crystal & system & functional & length of the H–P bond at the defect center in a supercell of 64 lattice sites with single-k-point sampling [Å] & net μ$_{spin}$ [μ_B] \\
\hline
zinc blende indium phosphide & Cd–H defect pair (Cd$_{\mathrm{In}}$–H$_{\mathrm{i}}$), charge state 0, C_3v symmetry & DFT-r2SCAN & 1.413 & 0 \\